Computed values

At the HSE06 level, a substitutional Ga impurity at the Al site paired with an O vacancy defect in θ-Al$_2$O$_3$ (charge -1, spin 1/2, on the Al site with 4 O at a mean 1.77 Å and the O site with 3 Al at a mean 1.79 Å, about C1 symmetry, nucleus: O with 3 Al at 1.75 to 1.86 Å, 3.37 Å from the atom with the most spin) shows an oxygen-17 hyperfine interaction tensor eigenvalue closest to zero of -32.3 MHz, a ¹⁷O principal hyperfine coupling constant (middle by magnitude) of -32.8 MHz, a largest-magnitude principal value of the ¹⁷O hyperfine tensor of -39.6 MHz and a core correction A$_{1c}$ to the ¹⁷O Fermi-contact hyperfine coupling of 0.99 MHz.
At the HSE06 level, a substitutional Ge impurity at the Zr site paired with a substitutional Nb impurity at the Zr site in m-ZrO$_2$ (charge 0, spin 1/2, about C1 symmetry, nucleus: O with 1 Ge at 1.84 Å and 2 Zr at 2.12 to 2.16 Å, 1.84 Å from the atom with the most spin) (remark: this charge is never the stable one) shows an oxygen-17 hyperfine interaction tensor eigenvalue closest to zero of -53.8 MHz, a ¹⁷O principal hyperfine coupling constant (middle by magnitude) of -54.4 MHz, a largest-magnitude principal value of the ¹⁷O hyperfine tensor of -94.3 MHz and a core correction A$_{1c}$ to the ¹⁷O Fermi-contact hyperfine coupling of 10.1 MHz.
At the HSE06 level, Ba on Hf's site next to interstitial Cu in monoclinic HfO2 (P21/c) (charge 0, spin 1/2, about C1 symmetry, nucleus: O with 1 Cu at 1.93 Å and 3 Hf at 2.11 to 2.22 Å, 1.93 Å from the atom with the most spin) shows an oxygen-17 hyperfine interaction tensor eigenvalue closest to zero of -23.8 MHz, a ¹⁷O principal hyperfine coupling constant (middle by magnitude) of -24.0 MHz, a largest-magnitude principal value of the ¹⁷O hyperfine tensor of -74.0 MHz and a core correction A$_{1c}$ to the ¹⁷O Fermi-contact hyperfine coupling of 13.3 MHz.
At the HSE06 level, a substitutional Si impurity at the Hf site paired with an O vacancy defect in ordered Hf$_{0.5}$Zr$_{0.5}$O$_2$ (Pc, #7) (polar orthorhombic phase, Hf and Zr in alternate (001) planes, charge -1, spin 1/2, on the O site with 2 Hf and 1 Zr at a mean 2.11 Å, about C1 symmetry, nucleus: O with 1 Si at 1.72 Å and 2 Zr at 2.09 to 2.22 Å, 1.72 Å from the atom with the most spin) shows an oxygen-17 hyperfine interaction tensor eigenvalue closest to zero of -1.79 MHz, a ¹⁷O principal hyperfine coupling constant (middle by magnitude) of -3.14 MHz, a largest-magnitude principal value of the ¹⁷O hyperfine tensor of -14.9 MHz and a core correction A$_{1c}$ to the ¹⁷O Fermi-contact hyperfine coupling of 2.87 MHz.
At the HSE06 level, a substitutional Li impurity at the Ga site paired with an O vacancy defect in monoclinic Ga$_2$O$_3$ (charge -1, spin 1/2, on the O site with 3 Ga at a mean 1.91 Å and the Ga site with 6 O at a mean 2.00 Å, about C1 symmetry, nucleus: O with 3 Ga at 1.83 to 1.95 Å, 3.26 Å from the atom with the most spin) (remark: this charge is never the stable one) shows an oxygen-17 hyperfine interaction tensor eigenvalue closest to zero of -9.93 MHz, a ¹⁷O principal hyperfine coupling constant (middle by magnitude) of -10.1 MHz, a largest-magnitude principal value of the ¹⁷O hyperfine tensor of -16.8 MHz and a core correction A$_{1c}$ to the ¹⁷O Fermi-contact hyperfine coupling of 1.54 MHz.